{"compound": "cubic boron monoarsenide (110) surface", "system": "21.9 Å film", "method": "SevenNet-l3i5 (machine-learned potential)", "surface energy [J/m²]": 1.0}